CH₃C(CH₃)NH/Mo(110) by rev-vdW-DF2 => shortest bond from adsorbate C to surface Mo 2.24 Å, shortest bond from adsorbate H to surface Mo 2.12 Å, shortest bond from adsorbate N to surface Mo 2.17 Å, longest C-C bond length within the adsorbate 1.53 Å, C-N bond length within the adsorbate 1.48 Å